Simulation summary

rev-vdW-DF2 gives O-precovered Ru(0001) (11.8 O per nm²) with adsorbed HCO (in-plane cell area 1.02 nm²) (remark: this method missed its lab check on clean surfaces) a reaction energy to form it from the gases CH4, H2O and H2 of 1.92 eV. optB88-vdW//rev-vdW-DF2 gives CHCHCCHO adsorbed on Ir(100) (remark: the same calculation in rev-vdW-DF2 missed its lab check) a reaction energy to form it from the gases CH4, H2O and H2 of 3.10 eV. optB88-vdW//rev-vdW-DF2 predicts that SiH2Cl adsorbed on the PF3-precovered (2.6 nm⁻²), Ni/Si-terminated NiSi(111) surface (in-plane cell area 1.16 nm²) (remark: the same calculation in rev-vdW-DF2 missed its lab check on clean surfaces) has a reaction energy to form it from the gases SiH4, HCl and H2 of -1.84 eV and a ΔE_ads relative to the clean surface (positive = weaker adsorption) of -0.02 eV. HSE06 (relaxed in HSE06) gives oxygen interstitial (O_i) in amorphous Ga2O3 (site hosting a peroxo group at defect charge 0, each O bound to two Ga (1.97, 1.98 Å for one and 1.94, 1.95 Å for the other), Fermi level at the bottom of the conduction band, with respect to 1/2 O2) (remark: a learned potential made the glass; not checked against measurements, and a related check on crystals missed; one site in one model; includes a lasting rearrangement of the glass) a defect formation energy, q = -2 of -2.40 eV. optB88-vdW//rev-vdW-DF2 gives atomic H on Si-terminated PtSi(011) (b < a < c setting) with 5.1 F per nm² preadsorbed (in-plane cell area 1.58 nm²) (remark: the same calculation in rev-vdW-DF2 missed its lab check on clean surfaces) a formation energy with H2(g) as the reference state of 0.10 eV and a ΔE_ads relative to the clean surface (positive = weaker adsorption) of 0.74 eV. r²SCAN+rVV10//rev-vdW-DF2 gives I-precovered Mo(110) (5.3 I per nm²) with adsorbed CH3O (in-plane cell area 1.12 nm²) (remark: the same calculation in rev-vdW-DF2 missed its lab check on clean surfaces; the layer rearranges into a higher form than its reference, and a lower one may exist) a reaction energy to form it from the gases CH4, H2O and H2 of -0.10 eV and a ΔE_ads relative to the clean surface (positive = weaker adsorption) of 0.46 eV. RPBE//rev-vdW-DF2 predicts that CHOH adsorbate on Al/Cu-terminated η2-CuAl(001) slab (axes b < c < a) (remark: the same calculation in rev-vdW-DF2 missed its lab check) has a reaction energy to form it from the gases CH4, H2O and H2 of 2.06 eV. HISS predicts that an H interstitial defect near the Al2O3–Al0.25Ga0.75N(0001) interface (4.6 Å from interface 2 into the amorphous Al2O3, N-polar (000-1) Al0.25Ga0.75N/Al2O3, 1 O neighbours in charge state +1, 2 Al in charge state -1, Fermi level at the valence-band maximum of Al0.25Ga0.75N, referenced to H2 molecules) (remark: one site in one model; not checked against measurements) has a formation energy (q = 0) of 2.50 eV and a formation energy (q = -1) of 4.36 eV. HISS gives interstitial H near the SiO2/Si(001) interface (in a-SiO2, 0.6 Å from interface 1, bonded to 2 Si when q = +1 and to 1 Si when q = -1, EF − E_VBM(Si) = 0, H2 molecular reference) (remark: one site in one model; its depth differs with its charge; not checked against measurements) a formation energy (q = +1) of 0.21 eV. optB88-vdW//rev-vdW-DF2 gives monatomic hydrogen adsorbed on the Si-terminated (112) facet of tetragonal-phase WSi2 after adsorption of 7.2 nitrogen atoms per square nanometer (in-plane cell area 1.24 nm²) (remark: the same calculation in rev-vdW-DF2 missed its lab check on clean surfaces; the surface itself rearranges) a formation energy with H2(g) as the reference state of -0.60 eV and a ΔE_ads relative to the clean surface (positive = weaker adsorption) of -0.02 eV. optB88-vdW//rev-vdW-DF2 gives O-precovered Rh(211) (5.6 O per nm²) with adsorbed CH2CHCCH2 (in-plane cell area 1.07 nm²) (remark: the same calculation in rev-vdW-DF2 missed its lab check on clean surfaces; the layer rearranges into a higher form than its reference, and a lower one may exist; the search may have missed a lower arrangement of the layer) an E_form using CH4 gas and H2 gas as references of 3.60 eV and a ΔE_ads relative to the clean surface (positive = weaker adsorption) of 0.60 eV. optB88-vdW//rev-vdW-DF2 gives cyclo-C(CH2O)CHCHCHCH adsorbed on Pt(111) (remark: the same calculation in rev-vdW-DF2 missed its lab check) a reaction energy to form it from the gases H2O, CH4 and H2 of 6.08 eV. r2SCAN predicts that H_i near the SiO2/4H-SiC(0001) and (000-1) interfaces (structure model 3) (1.4 Å into the amorphous SiO2 from interface 1, the Si face, (0001), of 4H-SiC against SiO2, bonded to 1 C at charge +1, bonded to 1 C at charge -1, Fermi level at the VBM of 4H-SiC, against H2 molecules) (remark: one site in one model; its rebonding leaves an atom further out short of a bond; not checked against measurements) has a formation energy (q = +1) of -1.54 eV and a formation energy (q = 0) of -0.27 eV. r²SCAN+rVV10//rev-vdW-DF2 gives SiH3SiH2 adsorbed on Si-terminated CoSi2(111) precovered with 3.4 (EtCp) per nm² (1.49 nm² cell) (remark: the same calculation in rev-vdW-DF2 missed its lab check on clean surfaces; the layer has a lower arrangement that the search missed) an E_form using SiH4 gas and H2 gas as references of -0.29 eV. r2SCAN predicts that HfO2/GaAs(110) interface with a nearby arsenic vacancy (7.1 Å into the GaAs from interface 1, the upper (110) face of GaAs against HfO2, at a site bonded to 4 Ga, Fermi level at the VBM of GaAs, against grey As) (remark: one site in one model; the defect moves or rebonds away from this site; not checked against measurements) has a formation energy (q = -2) of 4.90 eV and a formation energy (q = -3) of 5.40 eV. RPBE//rev-vdW-DF2 gives CNH2 on Al/Cu-terminated θ-CuAl2(101) (remark: the same calculation in rev-vdW-DF2 missed its lab check) a reaction energy to form it from the gases CH4, NH3 and H2 of 2.89 eV. RPBE//rev-vdW-DF2 predicts that N(CH3)2(ads) on (Co,Si)-terminated CoSi(100) (Si precoverage = 12.8 atoms/nm²) (in-plane cell area 1.17 nm²) (remark: the same calculation in rev-vdW-DF2 missed its lab check on clean surfaces) has a reaction energy to form it from the gases CH4, NH3 and H2 of 2.03 eV and a ΔE_ads relative to the clean surface (positive = weaker adsorption) of 0.10 eV. HISS gives a Si vacancy defect near the (001) Si/Si4O5N2 interface (site coordinated to 4 Si in the Si layer, 3.4 Å from interface 1, Fermi level at the top of the Si valence band, with respect to elemental Si) (remark: one site in one model; a nearby site is lower; a lower state of another sort isn't counted; not converged with the cell's size; not checked against measurements) a formation energy (q = -2) of 7.21 eV. r2SCAN predicts that substitutional Zn on an Hf site near the amorphous HfO2/amorphous InGa3Zn2O8 interface (1.0 Å inside a-HfO2 from interface #1, 5 oxygen neighbours, Fermi level at the amorphous InGa3Zn2O8 VBM, relative to bulk hcp Zn and hcp Hf) (remark: one site in one model; not converged with the cell's size; not checked against measurements) has a formation energy (q = -2) of 10.79 eV. r2SCAN gives interstitial H near the SiO2/Si0.5Ge0.5(001) interface, with the Si0.5Ge0.5 strained to Si (0.6 Å into the amorphous SiO2 from interface 1, bonded to 2 Si at charge +1, bonded to 1 Si at charge -1, Fermi level at the VBM of Si0.5Ge0.5, against H2 molecules) (remark: one site in one model; not checked against measurements) a formation energy (q = +1) of 1.29 eV. r2SCAN predicts that vacant Ga site near the interface of pseudomorphic Al0.5Ga0.5N on GaN(0001) (GaN/Al0.5Ga0.5N, Ga-polar (0001) GaN at interface 1, 1.0 Å into GaN, 4×N coordination, EF at VBM of GaN, against α-Ga) (remark: one site in one model; the defect moves or rebonds away from this site; includes a wider rearrangement of the stack; not checked against measurements) has a formation energy (q = +3) of 7.21 eV. HSE06 gives an H interstitial defect near the HfO2–GaN(0001) interface (1.3 Å from interface 1 into the amorphous HfO2, Ga-polar (0001) GaN/HfO2, 1 O neighbours in charge state +1, 2 Hf in charge state -1, Fermi level at the valence-band maximum of GaN, referenced to H2 molecules) (remark: one site in one model; includes a wider rearrangement of the stack; not converged with the cell's size; not checked against measurements) a formation energy (q = -1) of 3.19 eV. HSE06 gives oxygen vacancy near the Al2O3/Ge(001) interface (6.0 Å into the amorphous Al2O3 from interface 1, the upper (001) face of Ge against Al2O3, at a site bonded to 3 Al, Fermi level at the VBM of Ge, against O2 molecules) (remark: one site in one model; includes a wider rearrangement of the stack; not checked against measurements) a formation energy (q = +1) of 5.27 eV and a formation energy (q = 0) of 6.57 eV. HSE06 (relaxed in HSE06) gives a-In-Zn-O (In:Zn = 1:5) containing an O_i defect (site that relaxes to a peroxide ion in charge state 0, with one O bonded to two In at 2.16 and 2.21 Å and the second O to two Zn at 1.97 and 2.00 Å, EF = E_CBM, μ referenced to ½O2) (remark: a learned potential made the glass; not checked against measurements, and a related check on crystals missed; one site in one model; includes a lasting rearrangement of the glass) a defect formation energy, q = -2 of -1.19 eV.